First-principles data

compound & space group & system & method & remark & result & expt. \\
\hline
F$_5$H$_2$NTe & No. 4 & - & G0W0+BSE & - & binding energy of the lowest direct exciton 2.730 eV; energy of the lowest bright exciton 4.054 eV; refractive index at 589 nm with excitons 1.501 & - \\
Bi$_2$O$_6$SrTi & No. 146 & - & HSE06+BSE & - & binding energy of the lowest direct exciton 0.532 eV; energy of the lowest bright exciton 3.645 eV; refractive index at 589 nm with excitons 2.604 & - \\
Ca$_3$O$_{14}$Sc$_3$Sn$_2$Ta & No. 150 & pressure: 6 GPa & HSE06+BSE & - & binding energy of the lowest direct exciton 0.615 eV; energy of the lowest bright exciton 4.191 eV; refractive index at 589 nm with excitons 2.031 & - \\
N (nitrogen) & No. 63 & - & G0W0+BSE & - & binding energy of the lowest direct exciton 6.372 eV; energy of the lowest bright exciton 12.35 eV; refractive index at 589 nm with excitons 1.296 & N2 (solid): refractive index 1.22 (4 K) \\
KSbF4 & C2 & - & HSE06+BSE & - & binding energy of the lowest direct exciton 1.731 eV; energy of the lowest bright exciton 4.032 eV; refractive index at 589 nm with excitons 1.728 & - \\
Li6UO6 & R-3m & +3% biaxial strain in the (0001) plane & HSE06+BSE & doubtful & binding energy of the lowest direct exciton 2.251 eV; energy of the lowest bright exciton 3.241 eV & - \\
CClSb & No. 107 & - & HSE06+BSE & - & binding energy of the lowest direct exciton 2.914 eV; energy of the lowest bright exciton 2.450 eV & - \\
C$_7$H$_{10}$Se$_5$ & No. 1 & - & G0W0+BSE & - & binding energy of the lowest direct exciton 1.470 eV & - \\
XeF3 & P21/c & - & HSE06+BSE & - & binding energy of the lowest direct exciton 3.806 eV; energy of the lowest bright exciton 3.700 eV & - \\
Na$_2$S$_3$Si & No. 12 & - & HSE06+BSE & - & binding energy of the lowest direct exciton 0.953 eV; refractive index at 589 nm with excitons 2.173 & - \\
NOSb & No. 24 & - & HSE06+BSE & doubtful: the reference from which the result counts may be unsound & binding energy of the lowest direct exciton 0.733 eV & - \\
AlLaO$_5$Si & No. 15 & - & HSE06+BSE & doubtful & binding energy of the lowest direct exciton 1.539 eV; energy of the lowest bright exciton 5.797 eV & - \\